First-principles data

We ran r2SCAN+rVV10 on Cs2ZrSb2 in Ibam and found that its first-neighbor distance r(Zr–Sb) is 2.82 Å and its first-neighbor distance r(Cs–Sb) is 3.86 Å.
When Ag2Zn3 in Immm, no. 71 is calculated with DFT-r2SCAN, the first-neighbor distance r(Ag–Zn) is 2.72 Å and the dNN(Zn–Zn) is 2.72 Å.
We ran DFT-r2SCAN on Y3Ag2Sn in Cmmm, no. 65 and found that its first-neighbor distance r(Y–Ag) is 3.09 Å and its first-neighbor distance r(Y–Sn) is 3.17 Å.
We ran DFT-r2SCAN on ZrAuAl in P-62m, no. 189 and found that its first-neighbor distance r(Au–Al) is 2.61 Å and its first-neighbor distance r(Zr–Au) is 2.85 Å.
When C10H16Br3HgN in P-1, no. 2 is calculated with r2SCAN+rVV10, the first-neighbor distance r(H–C) is 1.08 Å, the dNN(C–C) is 1.39 Å, the first-neighbor distance r(N–C) is 1.49 Å and the first-neighbor distance r(Hg–Br) is 2.53 Å.
We ran DFT-r2SCAN on Ce2O(PO4)2 in Cmce, no. 64 and found that its first-neighbor distance r(P–O) is 1.52 Å and its first-neighbor distance r(Ce–O) is 2.07 Å.
When Sc8GeAs3Te4 in R-3m, no. 166 is calculated with DFT-r2SCAN, the first-neighbor distance r(Sc–Ge) is 2.70 Å, the first-neighbor distance r(Sc–As) is 2.71 Å and the first-neighbor distance r(Sc–Te) is 2.98 Å.
We ran DFT-r2SCAN on Sr4Mg3Pd2 in C2/m, no. 12 and found that its first-neighbor distance r(Mg–Pd) is 2.74 Å and its first-neighbor distance r(Sr–Pd) is 3.16 Å.
When Mn2TaGe in I4/mmm, no. 139 is calculated with DFT-r2SCAN, the dNN(Mn–Mn) is 2.68 Å and the first-neighbor distance r(Ta–Ge) is 2.68 Å.
We ran DFT-r2SCAN on AgIn in P21/m, no. 11 and found that its dNN(Ag–Ag) is 2.85 Å and its first-neighbor distance r(Ag–In) is 2.87 Å.
When Sc4NiIn3 in P4/mmm, no. 123 is calculated with DFT-r2SCAN, the first-neighbor distance r(Sc–Ni) is 2.73 Å and the first-neighbor distance r(Sc–In) is 3.12 Å.
When HfTi2InC in P4/mmm, no. 123 is calculated with DFT-r2SCAN, the first-neighbor distance r(Ti–C) is 2.13 Å, the first-neighbor distance r(Hf–C) is 2.25 Å and the first-neighbor distance r(Hf–In) is 3.01 Å.